Calculated properties

a mean-field microkinetic model on rev-vdW-DF2 (worse than guessing on published processes) predicts that three-step thermal ALD of Mo on the Mo(110) surface with sequential Mo(CH₂CHCH₂)₄, CH₃CH₂I and H₂ exposures (doses: 10 Pa for 2 s then 100 Pa for 10 s then 100 Pa for 10 s, with 5 s purges) (remark: this model missed its lab check; the precursor already loosens a ligand as it lands; the model has no sink for the precursor's carbon, so any that stays limits growth; no growth of Mo, with solid C favoured; that may be false, as this functional puts deposition too far uphill) has a net Mo loading per cycle at T = 400 °C of 0.0091 atoms/nm².